First-principles data

triclinic AgH3F6 (space group P-1)
functional: r2SCAN+SOC
valence spin splitting: 0.00 meV
valence spin splitting coefficient α: 0.00 eV Å
conduction spin splitting: 0.00 meV
conduction spin splitting coefficient α: 0.00 eV Å

YGaO3 (space group C2/c)
functional: r2SCAN+SOC
valence spin splitting: 0.00 meV
valence spin splitting coefficient α: 0.00 eV Å
conduction spin splitting: 0.00 meV
conduction spin splitting coefficient α: 0.00 eV Å

triclinic La12SnGe4S28 (space group P1)
functional: r2SCAN+SOC
valence spin splitting: 6 meV
conduction spin splitting: 0.00 meV

Ba2LaAg5O6 (space group C2/m)
functional: r2SCAN+SOC
valence spin splitting: 0.00 meV
valence spin splitting coefficient α: 0.00 eV Å
conduction spin splitting: 0.00 meV
conduction spin splitting coefficient α: 0.00 eV Å

monoclinic AgAuCl6 (space group C2/m)
functional: r2SCAN+SOC
valence spin splitting: 0.00 meV
valence spin splitting coefficient α: 0.00 eV Å
conduction spin splitting: 0.00 meV
conduction spin splitting coefficient α: 0.00 eV Å

monoclinic C4H3NO4S4 (space group P2_1/c)
functional: r2SCAN+SOC
valence spin splitting: 0.00 meV
valence spin splitting coefficient α: 0.00 eV Å
conduction spin splitting: 0.00 meV
conduction spin splitting coefficient α: 0.00 eV Å

C8H18Cu2I2N2 (space group P21/c)
functional: r2SCAN+SOC
valence spin splitting: 0.00 meV
valence spin splitting coefficient α: 0.00 eV Å
conduction spin splitting: 0.00 meV
conduction spin splitting coefficient α: 0.00 eV Å

α-magnesium silver antimonide
functional: r2SCAN+SOC
valence spin splitting: 22 meV
conduction spin splitting: 0.00 meV

Na3LaTi2Nb2O12 (space group C2)
functional: r2SCAN+SOC
valence spin splitting: 2 meV
conduction spin splitting: 0.00 meV

triclinic S4Br2O15 (space group P1)
functional: r2SCAN+SOC
valence spin splitting: 4 meV
conduction spin splitting: 4 meV

triclinic C11H12N2O3S (space group P-1)
functional: r2SCAN+SOC
valence spin splitting: 0.00 meV
valence spin splitting coefficient α: 0.00 eV Å
conduction spin splitting: 0.00 meV
conduction spin splitting coefficient α: 0.00 eV Å

GeAsTe (space group Pnna)
functional: r2SCAN+SOC
valence spin splitting: 0.00 meV
valence spin splitting coefficient α: 0.00 eV Å
conduction spin splitting: 0.00 meV
conduction spin splitting coefficient α: 0.00 eV Å

CaBiInBr6 (space group P-31c)
functional: r2SCAN+SOC
valence spin splitting: 0.00 meV
valence spin splitting coefficient α: 0.00 eV Å
conduction spin splitting: 0.00 meV
conduction spin splitting coefficient α: 0.00 eV Å

orthorhombic Li2S2O6·2H2O (space group Pnma)
functional: r2SCAN+SOC
valence spin splitting: 0.00 meV
valence spin splitting coefficient α: 0.00 eV Å
conduction spin splitting: 0.00 meV
conduction spin splitting coefficient α: 0.00 eV Å

monoclinic C13H13OP (space group Pc)
functional: r2SCAN+SOC
valence spin splitting: 1 meV
conduction spin splitting: 0.00 meV

orthorhombic Ba2Nb2TeO10 (space group Pbca)
functional: r2SCAN+SOC
valence spin splitting: 0.00 meV
valence spin splitting coefficient α: 0.00 eV Å
conduction spin splitting: 0.00 meV
conduction spin splitting coefficient α: 0.00 eV Å

monoclinic RbAu2F7 (space group C2/c)
functional: r2SCAN+SOC
valence spin splitting: 0.00 meV
valence spin splitting coefficient α: 0.00 eV Å
conduction spin splitting: 0.00 meV
conduction spin splitting coefficient α: 0.00 eV Å

RbAgCu2I4 (space group I222)
functional: r2SCAN+SOC
valence spin splitting: 6 meV
valence spin splitting coefficient α: 0.18 eV Å
conduction spin splitting: 0.00 meV
conduction spin splitting coefficient α: 0.05 eV Å

La2ScTaO7 (space group Imma)
functional: r2SCAN+SOC
valence spin splitting: 0.00 meV
valence spin splitting coefficient α: 0.00 eV Å
conduction spin splitting: 0.00 meV
conduction spin splitting coefficient α: 0.00 eV Å

triclinic Ba2SeS6 (space group P-1)
functional: r2SCAN+SOC
valence spin splitting: 0.00 meV
valence spin splitting coefficient α: 0.00 eV Å
conduction spin splitting: 0.00 meV
conduction spin splitting coefficient α: 0.00 eV Å

olivine-type CaYGaO4 (space group Pnma)
functional: r2SCAN+SOC
valence spin splitting: 0.00 meV
valence spin splitting coefficient α: 0.00 eV Å
conduction spin splitting: 0.00 meV
conduction spin splitting coefficient α: 0.00 eV Å

C7H6AuCl3N2 (space group Cc)
functional: r2SCAN+SOC
valence spin splitting: 0.00 meV
conduction spin splitting: 2 meV

monoclinic MoO2(TeO3) (space group P2_1/c)
functional: r2SCAN+SOC
valence spin splitting: 0.00 meV
valence spin splitting coefficient α: 0.00 eV Å
conduction spin splitting: 0.00 meV
conduction spin splitting coefficient α: 0.00 eV Å

BaAg2SiSe2S2 (space group C2)
functional: r2SCAN+SOC
valence spin splitting: 0.00 meV
conduction spin splitting: 0.00 meV
conduction spin splitting coefficient α: 0.06 eV Å

monoclinic nitronium hexafluoroarsenate (space group C2/m)
functional: r2SCAN+SOC
valence spin splitting: 0.00 meV
valence spin splitting coefficient α: 0.00 eV Å
conduction spin splitting: 0.00 meV
conduction spin splitting coefficient α: 0.00 eV Å

CsSb(AsO4)2 (space group P-3)
functional: r2SCAN+SOC
valence spin splitting: 0.00 meV
valence spin splitting coefficient α: 0.00 eV Å
conduction spin splitting: 0.00 meV
conduction spin splitting coefficient α: 0.00 eV Å

zinc chloroborate boracite
functional: r2SCAN+SOC
valence spin splitting: 0.00 meV
conduction spin splitting: 0.00 meV

triclinic C2H16N4O18P2U2 (space group P-1)
functional: r2SCAN+SOC
valence spin splitting: 0.00 meV
valence spin splitting coefficient α: 0.00 eV Å
conduction spin splitting: 0.00 meV
conduction spin splitting coefficient α: 0.00 eV Å

monoclinic MgF2·2H2O (space group C2/m)
functional: r2SCAN+SOC
valence spin splitting: 0.00 meV
valence spin splitting coefficient α: 0.00 eV Å
conduction spin splitting: 0.00 meV
conduction spin splitting coefficient α: 0.00 eV Å

monoclinic (H3O)4(SO4)2·9H2O (space group Cm)
functional: r2SCAN+SOC
valence spin splitting: 0.00 meV
conduction spin splitting: 0.00 meV

tetragonal Ca3ZnON2 (space group P4/mmm)
functional: r2SCAN+SOC
valence spin splitting: 0.00 meV
valence spin splitting coefficient α: 0.00 eV Å
conduction spin splitting: 0.00 meV
conduction spin splitting coefficient α: 0.00 eV Å

monoclinic CDP (space group P2_1/m)
functional: r2SCAN+SOC
valence spin splitting: 0.00 meV
valence spin splitting coefficient α: 0.00 eV Å
conduction spin splitting: 0.00 meV
conduction spin splitting coefficient α: 0.00 eV Å